Compound  Symmetry  Case  Functional  Remark  Result
amorphous Ga-Zn oxide (Ga:Zn = 2:1)  -  O atom (bonded to 2 Ga and 1 Zn; to 2 Ga and 2 Zn without the defect; 2.76 Å from the defect) at an O vacancy holding two H (charge 0; as two H on metals; the missing O was bonded to 2 Ga and 2 Zn; nearest metals Ga at 2.2 Å, Ga at 2.4 Å, Zn at 2.5 Å, Zn at 2.6 Å and Ga at 3.6 Å)  DFT (r2SCAN)  such values missed their lab check; a learned potential made the glass  ¹⁷O QCC (C_Q) -3.52 MHz; quadrupolar asymmetry parameter ηQ 0.58
In-for-Cu substitution in amorphous Cu50Ta50  -  averaged over sites  PBEsol on r2SCAN geometries  the same calculation in r2SCAN missed its lab check; a learned potential made the glass; only 1 site gave a value; sites were chosen for an easy hop of the host's atom  ΔEa vs Cu self-diffusion, vacancy hop (barrier difference − binding) -0.21 eV
tungsten disilicide  I4/mmm  F(i) diffusion, direction of highest diffusivity, in the (001) plane, exposed to F2 at 1 bar, treated as a dilute solid solution with no compound precipitation  r2SCAN + harmonic transition-state theory  not checked against measurements  log₁₀[Φ/(atoms m⁻¹ s⁻¹)] at 100 °C -26.4; log₁₀[Φ/(atoms m⁻¹ s⁻¹)] at 400 °C -6.6; log₁₀[Φ/(atoms m⁻¹ s⁻¹)] at 800 °C 2.7
amorphous ternary oxide containing gallium and zinc in a mole ratio of 1 to 1  -  O atom (bonded to 2 Ga and 1 Zn at 1.83 to 1.95 Å), melt-quench model no. 5, without defects  DFT (r2SCAN)  such values missed their lab check; a learned potential made the glass  ¹⁷O QCC (C_Q) 5.71 MHz; quadrupolar asymmetry parameter ηQ 0.57
beta-silicon nitride  -  Nb(Si) center, charge 0, spin 1/2, about Cs symmetry, nucleus: Nb with 5 N at 1.94 to 2.76 Å, part of the defect and with the most spin  hybrid DFT (HSE06)  transition-metal guests' couplings missed their lab check; much of the isotropic part may be the PAW potential's error; the PAW potential put a test molecule's isotropic part far off; the orbital term is left out, and may be large  smallest-magnitude principal value of the ⁹³Nb hyperfine tensor -9.06 MHz; intermediate-magnitude principal value of the ⁹³Nb hyperfine tensor -216 MHz; ⁹³Nb principal hyperfine coupling constant of largest magnitude -307 MHz; core-polarisation contribution to A_iso(⁹³Nb) -40.9 MHz
amorphous ternary oxide containing indium and zinc in a mole ratio of 2 to 1  -  H atom (neighbours In at 1.80 Å (which has 4 O), In at 1.87 Å (5 O); nearest O at 2.81 and 2.88 Å) at an O vacancy holding one H (charge +1; as H on metal; the missing O was bonded to 3 In; nearest metals In at 1.7 Å, In at 2.0 Å, In at 3.3 Å, Zn at 3.5 Å and In at 3.6 Å)  DFT (r2SCAN)  such values missed their lab check, which had only other elements; a learned potential made the glass; includes a lasting rearrangement of the glass  nuclear quadrupole coupling constant C_Q of ²H 0.084 MHz; quadrupolar asymmetry parameter ηQ 0.11
gas-phase oxidative addition Rh(EtCp) + H2O → RhH(EtCp)(OH)  -  -  CCSD(T)//ωB97X-D3(BJ)  the same calculation in ωB97M-V missed its lab check on transition metals' reaction enthalpies  ΔHr(T = 298 K) -138.5 kJ/mol
gas-phase dissociative ionization e⁻ + SbCl3(PMe3) → SbCl2(PMe3)⁺ + Cl + 2 e⁻  -  -  B2GP-PLYP-D3(BJ)//ωB97X-D3(BJ)  not checked against measurements  thermodynamic threshold energy at 0 K 9.12 eV
cubic ZnS (F-43m) with Cl on 6.25% of the S sites (1.6×10²¹ cm⁻³)  -  periodic array of neutral dopants, at the undoped r2SCAN lattice, no spin-orbit coupling  TASK on r2SCAN geometries  not checked against measurements  impurity scattering potential for electrons (rms matrix element times cell volume) at q = 1.17 Å⁻¹ and 1.21 eV from the conduction band edge 34 eV Å³
monoclinic hafnium oxide  -  H(i)–W(Hf), charge 0, spin 1/2, about C1 symmetry, nucleus: Hf with 7 O at 2.04 to 2.25 Å, 3.31 Å from the atom with the most spin  r2SCAN on HSE06 geometries  hardly checked against measurements for such a metal; the isotropic part lacks core polarization  isotropic component of the ¹⁷⁷Hf hyperfine tensor 6.55 MHz; ¹⁷⁷Hf dipolar HFC A_dip (A∥ = A_iso + 2A_dip) 0.32 MHz
amorphous 3:2:1 indium-gallium-zinc oxide  -  O atom (neighbours In at 2.03 Å (which has 7 O), In at 2.07 Å (6 O), In at 2.07 Å (6 O)), pristine structure from quench run 4, 1 eV line broadening, absolute energy scale set by the measured peak of ZnO  r2SCAN with a full core hole  such values missed their lab check; a learned potential made the glass  O K-edge XANES onset energy at σ = 0.25 Mb 531.34 eV; center of gravity of the O K-edge absorption from 528 to 548 eV 538.47 eV; photon energy of the 1st of 3 absorption maxima at the oxygen K edge 532.9 eV; energy of the 2nd of 3 maxima in the oxygen K-edge X-ray absorption spectrum 539.3 eV; E_peak (O K-edge absorption, peak 3 of 3) 544.5 eV
amorphous GeSe2  -  reaction Ge-Se + H2O → Ge-OH + H-Se of one molecule with one Ge-Se bond, at one 2.4 Å bond picked as typical, with the attacked Ge bonded to 4 Se, and the leaving Se to 2 Ge at an angle of 101° to the bond  PBE0-D3(BJ) on r2SCAN+rVV10 geometries  a learned potential made the glass; the highest of 2 saddles  computed Γ-point band gap of the cell at the transition state 2.19 eV
zinc oxide  -  H(i)–Sn(Zn), total spin moment of 1 μB in the +2 charge state and 0 μB in the +1 charge state  DFT (r2SCAN)  one charge is never the lowest (negative U); the pair isn't bound at some charges; such barriers missed their lab check, and real ones can be far lower  classical barrier for hole capture at charge state +1 (configuration-coordinate diagram) 0.14 eV
gas-phase dissociation GeMe3(NSi2H6) → GeMe3 + NSi2H6  -  -  CCSD(T)//ωB97X-D3(BJ)  not checked against measurements  dissociation energy at 0 K 4.32 eV
1L-NbOI2 (NbOI2-type)  -  at +4% strain along the metal-oxygen chain axis with the other axis held, in a form with the cell's two metals shifted opposite ways, on the polar form's lattice  r2SCAN+rVV10  not checked against measurements  E − E_polar 19.09 meV per 8-atom cell
bare (110)-oriented tantalum surface  -  C atom (in C3H9Si; bonded to 3 H and Si, and to Ta of the surface; one of 2 alike) of the adsorbed product of the step SiHMe3 → SiMe3* + H*, 0.81 nm⁻² coverage  r2SCAN on r2SCAN+rVV10 geometries  the product may have lower forms  ground-state Bader charge of C -0.74 e; Bader charge on C in the core-hole state, including the charge of the hole -1.41 e; adsorbate Bader electron gain in the core-hole state (overstates charge transfer) 0.58
the reaction CH3CH2I* → CH2CH2I* + H* on Ir(111) precovered with 1.9 hfac per nm²  -  1.61 nm² cell, hfac: hexafluoroacetylacetonate  optB88-vdW//rev-vdW-DF2  the same calculation in rev-vdW-DF2 missed its lab check on clean surfaces' barriers; any barrier to entering the layer is left out  ETS − E(gas-phase reactant) -0.47 eV
OH adsorption complex on graphite(0001)  -  undissociated, 0.77 molecules/nm²  rev-vdW-DF2//r2SCAN+rVV10  not checked against measurements  ΔE_ads (negative means binding) -0.88 eV
TaSi2  P6222  free-standing 0.78 nm thick (10-11) film, 20 atomic layers, both faces Si-terminated and cut 0.67 Å above the next Si layer  PBEsol on rescaled r2SCAN geometries  this method missed its lab check on elements' work functions  Φ 5.04 eV
rhodium silicide  Pnma  S(i) diffusion, kick-out path with S replacing lattice Si, fastest axis [010], S2 pressure of 1 bar, dilute limit, compound formation neglected  r2SCAN+rVV10 + harmonic transition-state theory on rescaled r2SCAN geometries and vibrations  not checked against measurements  log₁₀[Φ/(atoms m⁻¹ s⁻¹)] at 100 °C -41.1; log₁₀[Φ/(atoms m⁻¹ s⁻¹)] at 400 °C -15.1; log₁₀[Φ/(atoms m⁻¹ s⁻¹)] at 800 °C -2.9
bare (111)-oriented platinum surface  -  ordered monolayer of the carboxylic acid C13H10O2 (R-COOH → RCOO* + ½ H2, R = biphenyl-4-yl), 2-molecule cell, 5 molecules/nm²  BEEF-vdW on rev-vdW-DF2 geometries  not checked against measurements  reaction energy per molecule relative to the uncoated surface and gas-phase molecules (negative = favorable) -0.22 eV; work function of the bare surface 5.92 eV
gallium nitride  -  Zn(Ga)–F(N), most stable configuration of each charge state  hybrid DFT (HSE06)  not checked against measurements  minimum eigenvalue of the elastic dipole tensor P(q = -1), electron chemical potential at the VBM (positive for a defect that expands the host) 0.3 eV; elastic dipole tensor, middle principal component, q = -1, EF at VBM, positive if the defect expands the lattice 9.1 eV; maximum principal elastic dipole, charge -1, EF − E_VBM = 0 (positive for expansion) 15.1 eV
Zn-doped AlP (F-43m, 6.25% of Al sites substituted, 1.5×10²¹ cm⁻³)  -  neutral dopants arranged periodically, fixed undoped r2SCAN cell, without spin-orbit interaction  LAK on r2SCAN geometries  not checked against measurements  change in energy with doping of the lowest level arising from valence band edge splitting -0.524 eV; spectral weight of the lowest VBM-derived level 10 %; shift caused by doping in the second lowest of the levels split from the top of the valence band 0.205 eV; spectral weight of the second-lowest sublevel of the split valence band edge 88 %
alpha-quartz silica  P3221  S(O)–Hf(Si), charge +3, spin 1/2, about C1 symmetry, nucleus: Hf with 6 O at 1.89 to 2.56 Å, part of the defect, 3.84 Å from the atom with the most spin  r2SCAN on HSE06 geometries  -  spin density integrated over the atom's Voronoi cell 0.002 electrons